With PBEsol on HSE06 geometries, we obtain for a complex of a N-for-O substitution and a S-for-O substitution in B4 ZnO (charge 0, spin 1/2, about Cs symmetry, nucleus: Zn with 1 N at 1.97 Å and 3 O at 2.00 Å, 1.97 Å from the atom with the most spin) a ⁶⁷Zn quadrupolar coupling constant CQ of -9.94 MHz and a net spin within the atom's Voronoi cell of 0.019 electrons.